First-principles data

* Ni$_{2}$Pt$_{3}$ [P$\bar{1}$]: r²SCAN atomic volume 13.8 Å3/atom
* SrY$_{2}$Sc$_{2}$HfO$_{6}$(O$_{2}$)$_{3}$ [Cm]: r²SCAN calculated E$_{g}$^dir 3.87 eV
* Na$_{2}$Ba$_{3}$HgAs$_{2}$S$_{2}$ [P$\bar{3}$m1]: r²SCAN ρ 4.59 g cm⁻³, energy relative to competing phases 27 meV atom⁻¹, cohesive energy E$_{c}$ 3.43 eV per atom
* Rb$_{2}$SrTaO$_{3}$N [Pc]: DD-RSH-CAM with spin-orbit coupling calculated DD-RSH-CAM minimum direct gap minus fundamental gap 0.09 eV